Task: estimate the r2SCAN result for ordered FeSi$_{0.875}$Ge$_{0.125}$ (R3).
Answer: calculated band-gap energy 0.3 eV

Task: estimate the HSE06 result for a (11$\bar{2}$0)-oriented surface of strontium lanthanum platinum arsenide (SrLaPt$_2$As$_2$) (P$\bar{3}$m1) (8.6 Å film).
Answer: calculated band-gap energy 0.0 eV